DFT results

Crystal & Space group & Method & net magnetic moment μ [Bohr magnetons per atom] \\
\hline
tetragonal NiCoAl$_2$ intermetallic & P4/mmm, tetragonal & DFT (PBE) & 0.13 \\